Calculated properties

formula & functional & remark & 0 K thermochemical threshold energy [eV] \\
\hline
gas-phase dissociative ionization e⁻ + Hf(OMe)4(AsH3) → Hf(OMe)4 + AsH3⁺ + 2 e⁻ & B2GP-PLYP-D3(BJ)//ωB97X-D3(BJ) & not checked against measurements & 9.81 \\